Computed values

Calculations on Pd₂Ho₂SbTe (space group #115) with r2SCAN yield a ρ_calc of 9.31 g/cm^3, an E_hull (compound itself excluded from the hull) of 157 meV per atom and an electronic density of states at the Fermi level N(EF) of 0.38 per eV per atom.
With r2SCAN, we obtain for Os₂ThGe₂ (space group #129) a ρ_calc of 13.64 g/cm^3, an E_coh of 6.40 eV atom⁻¹ and an electronic density of states at the Fermi level N(EF) of 0.66 per eV per atom.
With r2SCAN, we obtain for AlCoFe₂ (space group #216) a ρ_calc of 7.04 g/cm^3, an E_hull (compound itself excluded from the hull) of 68 meV per atom, an E_coh of 4.63 eV atom⁻¹ and an electronic density of states at the Fermi level N(EF) of 0.80 per eV per atom.
With r2SCAN, we obtain for BeNiVTi (space group #216) a ρ_calc of 5.61 g/cm^3, an E_coh of 4.67 eV atom⁻¹ and an electronic density of states at the Fermi level N(EF) of 0.04 per eV per atom.
Calculations on BaSrTiO4 (space group P21) with r2SCAN yield a ρ_calc of 4.18 g/cm^3, an E_hull (compound itself excluded from the hull) of 85 meV per atom and an E_coh of 6.07 eV atom⁻¹.
With HSE06, we obtain for CuSe (space group #15) a calculated bandgap of 0.00 eV.
Calculations on TlOCl (space group #59) with HSE06+D3 yield a calculated bandgap of 1.95 eV.
Calculations on CuYSe₂ (space group #156) with r2SCANh yield a calculated lowest direct bandgap of 2.49 eV, a ρ_calc of 5.56 g/cm^3 and an E_hull (compound itself excluded from the hull) of 9 meV per atom. Measurements on CuYSe2 (trigonal, P-3) find a density of 5.57 g/cm³ (X-ray).